{"formula": "Ti2CO6", "sg": "C222, No. 21", "xc": "MACE-MPA-0 (machine-learned potential)", "remark": "doubtful: the cell and its end members may not have kept one structure", "ΔH_mix relative to TiO2 (P6222) and CO2 (P6222) [meV/atom]": -89.26}